First-principles data

Calculations on Mo substituting for Ti in rock-salt TiN [Fm-3m] (1 in 16) with PBE yield a substitution energy of 3.09 eV.
With LDA, we obtain for the (10-10) 6H-ZnS surface (10.9 Å film) a calculated band gap of 0.92 eV. In experiments on bulk ZnS (6H, P63mc), the band gap is 3.84 eV.